formula, system, method, remark, result
"NiSi (MnP-type), (011) twin boundary, Si on Ni site", one antisite atom per 0.66 nm², RPBE, not checked against measurements, solute segregation energy to the energetically preferred site from a substitutional site in bulk NiSi (negative if bound) -0.31 eV
the aqueous cleavage of the Ge-Sn bond of GeF3-SnH3 (a cluster model of GeSn) by HF2⁻, "3 further explicit waters, etchant at 1 mol/L, associative path", ωB97M-V/C-PCM//B3LYP-D4, this method missed its lab check, "free-energy change for forming the third intermediate (cleaved bond, new group at the reaction centre) from the separated reactants at 25 °C 93.7 kJ/mol; ΔG(TS4) vs. separated reactants (H transfer, 25 °C) 92.9 kJ/mol; Gibbs free energy of the product complex relative to the separated reactants at 25 °C -38.1 kJ/mol"
gas-phase dissociation TeH(iPr) → TeH + iPr, -, ωB97M-V//ωB97X-D3(BJ), not checked against measurements, "bond strength (BDE, 0 K) 2.00 eV"
gaseous MoCl3Br⁺, "doublet, cation of: bromotrichloromolybdenum", ωB97X-D3(BJ), -, Mo–Cl distance (center to ligand) 2.155 Å; d(Mo–Br) 2.291 Å; minimum Br-Mo-Cl angle 107 degrees; largest bromine–molybdenum–chlorine bond angle 111 degrees; smallest ∠(Cl–Mo–Cl) 107 degrees; largest Cl–Mo–Cl bond angle 114 degrees
a-InGaZnO4 (cooling rate 3 K/ps), "Zn atom (neighbours O at 1.94, 1.95, 2.03 and 2.09 Å; nearest metal Zn at 2.67 Å), pristine, quenched model 4", HSE06 ΔSCF on r2SCAN geometries, not checked against measurements; a learned potential made the glass, ΔBE(Zn 2p) relative to the Zn mean in the defect-free film 0.26 eV
clean Ru(0001), "bis(tert-butylimido)bis(dimethylamido)molybdenum adsorbed, 1.57 nm² supercell", optB88-vdW//r2SCAN+rVV10, not checked against measurements, molecular adsorption energy (negative if bound) -3.35 eV
sinoite (Si2ON2), F_i center, G0W0@r2SCAN + r2SCAN relaxation energies, a lower state may be missing; the host's gap may be too narrow; not converged with the cell's size; not checked against measurements, charge-state transition level (0/+1) referenced to the VBM 1.47 eV; charge-state transition level (-1/0) referenced to the VBM 1.25 eV
In2O3 with an amorphous structure, "In atom (bonded to 6 O; to 5 O without the defect; 3.45 Å from the defect) at an O vacancy holding one H (charge -1; as H on metal; the missing O was bonded to 3 In; nearest metals In at 1.8 Å, In at 1.9 Å, In at 2.2 Å, In at 3.5 Å and In at 3.5 Å)", r2SCAN, "not checked against measurements; a learned potential made the glass; it may ionize in a larger cell; metals trap two of the electrons, and in HSE06 such forms are almost never as stable as charge +1; without the cell's charged background, about 0.2 eV higher per unit of positive charge; with the core hole its sign may differ", initial-state contribution to the In 1s binding energy shift from the average over In atoms in the defect-free film -0.10 eV; change in the atom's initial-state In 1s binding energy on introducing the defect -0.11 eV
gaseous AlMe2Et, name: ethyldimethylaluminium, ωB97M-V//ωB97X-D3(BJ), -, C(2p) character of the hole left by vertical ionisation 73 %; H(1s) character of the hole left by vertical ionisation 12 %; Al(3p) character of the hole left by vertical ionisation 8 %; C(2s) character of the hole left by vertical ionisation 4 %; hole-orbital RMS radius (vertical ionisation) 2.0 Å
"breaking of the Si-O bond in a cluster model of SiO2, Si(OSiH3)2F-OSiH3, on reaction with NH2O⁻ in the aqueous phase", "3 additional explicit water molecules, 1 M etchant, associative mechanism", LC-ωPBE-D3(BJ)/SMD//B3LYP-D4, this method missed its lab check; the change with temperature is unreliable, log10(k_Eyring/s⁻¹) per bond at 80 °C with 1 mol/L etchant 4.2
the gas-phase reaction Bi(NMe2)2 → Bi(NMe2) + NMe2, -, a collision-limit estimate on ωB97M-V//PBE0-D3(BJ), not checked against measurements; a ground state's spin is unsure, "maximum possible log10 k∞ at 200 °C, k∞ in s⁻¹ 4.9; maximum possible log10 k∞ at 300 °C, k∞ in s⁻¹ 7.5; maximum possible log10 k∞ at 400 °C, k∞ in s⁻¹ 9.2"
argutite (GeO2), "In_Ge center, dopant-favourable growth limit, (Δμ_In, Δμ_Ge) = (-3.03, -3.25) eV with respect to the elements", r2SCAN with HSE06 band edges, not checked against measurements, charge-state -1 formation energy (EF at the VB maximum) 3.62 eV; midgap formation energy 1.74 eV